cubic double perovskite Ba2YNbO6 was studied in DFT (PBEsol), where its E_form equals -3.21 eV/atom.
Within DFT (PBE), PdCuSn2 [P-3m1, No. 164] (remark: doubtful: it includes the strain energy of another functional's geometry) is found to have an E_form of -0.25 eV/atom.
Within DFT (PBE), InScO3 [R3c, No. 161] is found to have an E_form of -2.48 eV/atom.
Within DFT (PBE), rutile GeO2 [P42/mnm] is found to have an E_form of -1.59 eV/atom. Experiment gives GeO2 (P42/mnm) a formation enthalpy of -580 kJ/mol (tetragonal, 298 K).
TaW2ReS8 [P2/m, No. 10] was studied in PET-OMat-S (machine-learned potential) (remark: doubtful: it includes the strain energy of another functional's geometry), where its E_form equals -0.56 eV/atom.
Within DFT-LDA, KBiHf2O6 [I-42m] (remark: doubtful: it includes the strain energy of another functional's geometry) is found to have an E_form of -2.95 eV/atom.
Sc2TiAlO6 [Fm-3m, No. 225] was studied in SevenNet-l3i5 (machine-learned potential), where its E_form equals -2.76 eV/atom.
In5NP4 [R3m, No. 160] was studied in MACE-MPA-0 (machine-learned potential), where its E_form equals -0.08 eV/atom.
Within PET-OMAD-S (machine-learned potential), Li2IrZn [F-43m, No. 216] is found to have an E_form of -0.15 eV/atom.
Sm8NiZn3 [P6_3mc, No. 186] was studied in DFT (PBE), where its E_form equals -0.22 eV/atom.
Sc4In2AlN7 [R3m, No. 160] was studied in DFT (PBE), where its E_form equals -1.11 eV/atom.
Within SevenNet-0 (machine-learned potential), Pb3CdSn2Te6 [Cmmm, No. 65] is found to have an E_form of -0.37 eV/atom.